Crystal, Space group, Functional, Remark, γ_surf [J m-2]
intermetallic La₃IrIn (210) surface, No. 221, DFT-PBE, perhaps lowered by a distortion, 0.6